Calculated properties

PBEsol ΔSCF on r²SCAN+rVV10 geometries run on OH-terminated amorphous InGaZnO₄ (6.9 OH nm⁻²), surface O atom (bonded to H and In, and to In of the adsorbate; 0.4 Å above the adsorbate-free surface's top heavy atom) beside intact adsorbed (3-dimethylaminopropyl)dimethylindium, at a coverage of 0.86/nm² (remark: its lab check passed, but had no case like this; one small patch, and a learned potential made the glass; the surface is metastable, as it has a lower form; partly dissociated, with a bond stretched by over 18%; a bond of the surface opens) finished: core-level O 1s binding energy (from the vacuum level of the adsorbate-free surface, calibrated to one measured line) = 536.13 eV, core-level O 1s binding-energy shift (relative to the substrate's own line) = 1.48 eV
PBEsol ΔSCF on r²SCAN+rVV10 geometries run on clean Cu(100), O atom (bonded to C; one of 4 alike) of intact adsorbed Mo(CO)6, at a coverage of 0.99/nm² (remark: its lab check passed, but had no case like this; at best metastable, as a reacted form is lower) finished: core-level O 1s binding energy (from the Fermi level, calibrated to one measured line) = 532.74 eV